Calculated properties

[LAK on r2SCAN geometries] a-InGaZnO4 at a low density of 5.24 g/cm³, Ga atom (bonded to 4 O; 2.06 Å from the defect) at an O vacancy (charge +2; the missing O was bonded to 1 In, 1 Ga and 1 Zn; nearest metals Ga at 2.1 Å, In at 2.4 Å, Zn at 2.4 Å, Zn at 2.8 Å and In at 3.2 Å) (remark: such values missed their lab check; a learned potential made the glass): nuclear quadrupole coupling constant C_Q of ⁷¹Ga = -18.4 MHz